With BLYP+SOC, we obtain for hexagonal Cu₃V (space group P6₃/mmc) (remark: not the ground state) a net magnetization of 0.45 μB/atom.